Calculated properties

a single W adatom on bare InP(110) | r2SCAN+rVV10 (remark: the adatom is metastable, as it's lower once it enters or rearranges the surface; it lies within the top layers, so is no ordinary adatom) | shortest distance to an P atom at the most stable adsorption site: 2.29 Å | zad − z_top(clean) at the lowest-energy site: -0.51 Å | q_Bader at the most stable adsorption site: 0.73 e | absolute Hirshfeld spin moment of the adatom at its most stable site: 1.06 μ_B